* β-Si<sub>3</sub>N<sub>4</sub> in No. 176, -1.6% uniaxial strain along [0001]: DFT-PBEsol directionally averaged hole effective mass (harmonic mean) 1.067 m_e, strain-induced change in total energy 4.455 meV per atom, stress along the uniaxial loading direction (positive for tension) -8.318 GPa
* rock-salt YC: SevenNet-l3i5 (machine-learned potential) relative total energy (Cmcm phase taken as zero) 23.94 meV per atom
* LiAuF<sub>2</sub> in No. 166: mBEEF mean atomic volume 12 A^3/atom
* CsRbCdNiF<sub>6</sub> in No. 216, spins alternating (111) planes: DFT-r2SCAN mean atomic volume 16 A^3/atom
* zinc-blende InP in F-43m, +6.75% shear strain between [001] and [110]: DFT-r2SCAN conduction-band effective mass 0.07 m_e; vs experiment: unstrained InP (zincblende, F-43m): electron mass = 0.077 m_e (300 K)
* CoNi<sub>4</sub>Al<sub>5</sub> in No. 156, -2.4% biaxial strain in the (0001) plane: EAM (force field) (remark: doubtful: it relaxed to a cell whose proportions differ from the given one's by over 8%) strain-induced change in total energy 6.806 meV per atom, direction-averaged in-plane stress σ<sub>ip</sub> (positive for tension) -3.402 GPa
* Pd<sub>3</sub>InSn<sub>2</sub> in No. 187: revTPSS DOS within ~0.4 eV of E<sub>F</sub> 0.509 states/eV per atom
* pretulite (ScPO<sub>4</sub>), +0.8% uniaxial strain along [100]: mBJ (remark: doubtful) directionally averaged hole effective mass (harmonic mean) 3.284 m_e